Calculated properties

Nb2SiSTe in P3m1, No. 156 / DFT (r2SCAN) / average DOS within approximately ±0.4 eV of the Fermi level: 0.359 states/eV per atom